Calculated properties

When the etch step CH3Cl(g) → CH3 (on 1 P) + Cl (on 1 In) (CH3Cl breaking its C-Cl bond) on clean InP(110) surface (1.47 nm² cell) is calculated with r2SCAN+rVV10, the Bader charge of the reacting In atom at the transition state is 1.02 e, the Bader charge of the reacting P atom at the transition state is -0.81 e, the Bader charge of the reacting C atom at the transition state is 0.02 e and the Bader charge of the reacting Cl atom at the transition state is -0.47 e.